| Compound | Space group | Method | Remark | Volume per atom [Å3/atom] |
|---|---|---|---|---|
| Ni5Al3 | P3m1 | HISS | doubtful: the cell isn't fully relaxed | 12.4 |